DFT results

crystal; symmetry; theory; net moment [μB/atom]
cubic BaPdAl; P2_13, #198; DFT-PBEsol; 0.0